compound, space group, system, theory, remark, result
TaNb5C3N3, Cm, -, DFT (PBEsol), -, electronic density of states near the Fermi level (within about 0.4 eV) 0.386 states/eV per atom
hafnium tantalum carbide (HfTaC2), Pm, -, SCAN, -, electronic density of states near the Fermi level (within about 0.4 eV) 0.238 states/eV per atom
ordered W0.25Mo0.75N, P3m1, biaxially strained by +1.6% in the (0001) plane, optB88-vdW, -, electronic density of states near the Fermi level (within about 0.4 eV) 0.395 states/eV per atom
Ni-Cu-Pb compound Ni2CuPb, P3m1, -, DFT (PBEsol), -, electronic density of states near the Fermi level (within about 0.4 eV) 0.658 states/eV per atom
Ti2Mo2SeTe7, P3m1, biaxially strained by -2.4% in the (0001) plane, DFT-LDA, -, electronic density of states near the Fermi level (within about 0.4 eV) 0.558 states/eV per atom; E(ε) − E(0) 11.14 meV/atom; mean biaxial stress (tension positive) -2.866 GPa
BaSr2Ru3O9, Cmmm, -4.5% biaxial strain in the (100) plane, MS2, doubtful: the cell isn't fully relaxed, electronic density of states near the Fermi level (within about 0.4 eV) 0.402 states/eV per atom; spin polarization P close to the Fermi level -27.25 %; largest atomic spin magnetic moment 1.277 Bohr magnetons; E(ε) − E(0) 60.04 meV/atom; mean biaxial stress (tension positive) -16.80 GPa
NbPCl, P-6m2, -, PBE+D3(BJ), -, electronic density of states near the Fermi level (within about 0.4 eV) 0.645 states/eV per atom
Ti-Ni-Ga compound Ti6Ni7Ga16, Fm-3m, under an applied pressure of 6 GPa, DFT (PBE), -, electronic density of states near the Fermi level (within about 0.4 eV) 0.435 states/eV per atom